First-principles data

At the a fit to the RPA's screening (on r2SCAN's bands) level, Sm2(CN2)3 [C2/m] shows an inverse screening radius of 1.34 Å⁻¹.
At the a fit to the RPA's screening (on r2SCAN's bands) level, CsCuZrSe3 [Cmcm] shows an inverse screening radius of 1.20 Å⁻¹.